Calculated properties

r2SCAN run on Mg at the Σ3 (111)[1-10] symmetric tilt grain boundary of bcc Mo, substituting on the most open Mo site, one solute atom per 0.69 nm² (remark: this method missed its lab check) finished: segregation energy from a substitutional site in bulk Mo (negative if bound) = -0.64 eV